Calculated properties

LC-ωPBE run on BaCa3Ge4O12 [Pm], -2.4% biaxial strain in the (100) plane finished: computed energy band gap = 8.99 eV
ωB97X run on AuIrS4 [P2/m, #10] finished: computed energy band gap = 5.53 eV